First-principles data

crystal; space group; case; theory; result
sapphire (Al2O3); -; C dopant on an Al site, neutral, off-center C, 1 unpaired electron; PBEsol; "minimum principal value of the onsite force-constant tensor Φ_ii of the carbon atom 12.1 eV/Å²; C self-force constant in the principal direction of intermediate stiffness 39.1 eV/Å²; on-site force constant of C along the stiffest direction 39.1 eV/Å²"
MgO; Fm-3m; C on Mg's site, charge +2, C relaxed off the site; PBEsol; "minimum principal value of the onsite force-constant tensor Φ_ii of the carbon atom 18.8 eV/Å²; C self-force constant in the principal direction of intermediate stiffness 66.2 eV/Å²; on-site force constant of C along the stiffest direction 66.2 eV/Å²"
zinc-blende GaAs; -; C dopant on an As site, defect charge of -1; PBEsol; onsite force constant Φ_ii of the carbon atom along any direction 14.0 eV/Å²